At the CCSD(T) embedded in RPA+ level, interstitial copper diffusion in zircon-type hafnium(IV) silicate (q=+2, unpaired electrons: 1) (remark: this method missed its lab check) shows a migration barrier (along [0 0 1]) of 0.32 eV.

According to hybrid DFT (HSE06), vacancy-mediated tin diffusion on the zirconium sublattice in monoclinic zirconium oxide (q=-4) has a migration barrier (along [0 0 1]) of 2.41 eV and a top of the highest hop in which the guest moves of 2.41 eV.

At the hybrid DFT (HSE06) level, vacancy-mediated boron diffusion on the gallium sublattice in wurtzite gallium mononitride (q=-3) shows a migration barrier (in all three dimensions) of 2.13 eV and a top of the highest hop in which the guest moves of 2.13 eV.

At the RPA+ on HSE06's orbitals level, interstitial molybdenum diffusion in θ-aluminium oxide (q=+2, unpaired electrons: 2) (remark: this method missed its lab check) shows a migration barrier (along [0 1 0]) of 0.92 eV.